Q: What does PET-MAD-S 1.6+D3(BJ) (machine-learned potential) give for a sheet of BiSbS2I2 (space group Pmc21) (1 layer)?
A: The cleavage energy is 0.5 J/m².

Q: What does PBEsol give for a neutral Ti vacancy in CNTi2 (space group R-3m) (28-atom supercell, referenced to the pure elements)?
A: The formation energy is 6.2 eV.

Q: What does AM05 give for the beta-BaP2Zn2 (100) surface (film thickness 4.0 Å)?
A: The calculated VBM–CBM gap is 1.2 eV.

Q: What does PBE+D3(BJ) give for a freestanding sheet of Al2H8Mg (space group P-3m1) (thickness 1 layer)?
A: The cleavage energy is 0.4 J/m².

Task: estimate the r2SCAN result for O8SiSnZn4 (space group F-43m).
Answer: m_e* 0.27 m₀

Task: estimate the PET-OMat-S (machine-learned potential) result for a neutral O vacancy in rutile O2Sn (24-atom supercell, Sn-rich conditions).
Answer: formation energy 1.5 eV

Q: What does RPBE give for the InNi2Sb (100) surface (space group Pmn2_1) (film thickness 7.6 Å)?
A: The calculated VBM–CBM gap is 0.0 eV.

Q: What does PBE give for HgRu2Si (space group P4/mmm)?
A: The wavenumber of the lowest-lying optical phonon at the Brillouin zone centre (negative if imaginary) is 96.91 cm-1.

Q: What does PBE+D3(BJ) give for a freestanding sheet of ReSSe (space group R3m) (layer count 3)?
A: The density of states N(E) averaged over approximately E_F ± 0.2 eV is 0.692 states/eV per atom.

Q: What does PBEsol give for a (001) film of CoFe (about 8 Å thick ({110} on the underlying cubic axes), with Cu for the outermost Fe)?
A: The magnetic moment per atom is 1.5 μB/atom.

Q: What does LDA give for a freestanding sheet of GeS2 (space group P4_2/nmc) (thickness 1 layer)?
A: The electron affinity (EA) is 3.8 eV.

Q: What does HSE06@PBE give for CaZrNb2O8 (space group C2)?
A: The calculated VBM–CBM gap is 5.2 eV.

Task: estimate the PBE result for the GeSi3Sn2 (100) surface (space group Imm2) (H-terminated 4.2 Å slab).
Answer: z_max − z_min of the non-H nuclei in the slab 2.252 Å and minimum interatomic distance excluding H atoms 2.343 Å

Task: estimate the MS2 result for CdI4Pb (space group P2/m) (remark: doubtful: it includes the strain energy of another functional's geometry).
Answer: formation energy per atom -0.7 eV atom⁻¹

Task: estimate the LDA result for Al2As2CsO7Rb (space group Imm2) (remark: doubtful: it includes the strain energy of another functional's geometry).
Answer: ΔH_mix relative to Cs2Al2As2O7 (Imm2) and Rb2Al2As2O7 (Imm2) -1.946 meV/atom

Task: estimate the PBE result for Si replacing P in AlInPSb (space group P3m1) (1 out of 9) (remark: doubtful: the average over energy may be far from the value at the Fermi level itself, and can even change the other way).
Answer: density of states N(E) averaged over approximately E_F ± 0.4 eV 0.114 states/eV per atom

Q: What does r²SCAN+D3(BJ) give for a sheet of 4Hb-TaSe2 (space group P63/mmc) (2 layers) (remark: doubtful: differences from other cells or methods may come from unequal k-meshes, smearings or other settings)?
A: The cleavage energy is 0.5 J/m².

Task: estimate the PBE result for the PtSb2 (10-10) surface (space group P-3m1) (film thickness 13.8 Å).
Answer: γ_surf 0.6 J/m²

Task: estimate the HSE06@PBE result for anatase HfO2.
Answer: calculated VBM–CBM gap 6.3 eV
When HfO2 (phase not stated) is measured, the band gap is 5.68 eV (approximate value).

Q: What does PBEsol give for the GaIn2Sb3 (100) surface (space group Imm2) (film thickness 9.0 Å)?
A: The ionization potential is 4.6 eV.

Task: estimate the PBEsol result for Ag4Bi4SSe7 (space group R3m).
Answer: calculated highest occupied to lowest unoccupied eigenvalue gap 0.070 eV

Task: estimate the LDA result for a neutral Co vacancy in CoKO2 (space group Cmme) (periodic cell with 32 atoms).
Answer: maximum host-atom displacement 0.550 Å

Task: estimate the MACE-MPA-0+D3(BJ) (machine-learned potential) result for a neutral O vacancy (site 1 of 4) in GeO4Si (space group Pc) (24-atom supercell, referenced to the pure elements).
Answer: formation energy 4.4 eV

Task: estimate the LDA result for the CIn2Te (11-20) surface (space group R3m) (film thickness 3.9 Å).
Answer: electron affinity (EA) 4.2 eV

Task: estimate the PBE result for the Ag2Li (0001) surface (space group P-3m1) (film thickness 13.6 Å).
Answer: mean nearest-neighbour (NN) spacing 2.751 Å, slab thickness between the outermost nuclei 11.17 Å and shortest interatomic distance 2.746 Å

Task: estimate the r2SCAN result for FK2O3P (space group Pnma) (remark: doubtful).
Answer: harmonic average of the effective mass of holes over crystal directions 3.434 m₀

Q: What does MS2 give for CdF4Pb (space group R-3m) (remark: doubtful: it includes the strain energy of another functional's geometry)?
A: The formation energy per atom is -2.2 eV atom⁻¹.

Q: What does r2SCAN give for As3BiCu4S4 (space group Pm)?
A: The density of states N(E) averaged over approximately E_F ± 0.4 eV is 0.096 states/eV per atom.

Task: estimate the HSE03 result for Al2PSb (space group Cm) (remark: doubtful: it includes the strain energy of another functional's geometry).
Answer: ΔH_mix relative to AlP (F-43m) and AlSb (F-43m) 46.48 meV/atom

Task: estimate the LDA result for the 9R-SZn (11-20) surface (space group R3m) (film thickness 7.5 Å).
Answer: γ_surf 0.6 J/m²

Q: What does PBE give for AlCNW (space group P3m1)?
A: The Debye temperature (elastic) is 443.4 K.

Q: What does LDA give for AsBeLi (space group P4/nmm)?
A: The calculated largest energy gap near the Fermi level is 0.976 eV and the calculated highest occupied to lowest unoccupied eigenvalue gap is 0.976 eV.